Computed values

| crystal | symmetry | system | theory | electron work function [eV] |
|---|---|---|---|---|
| (010) monoclinic Al$_4$Ni$_4$CoTi surface | Cm | 8.1 Å thick film | vdW-DF2 | 4.49 |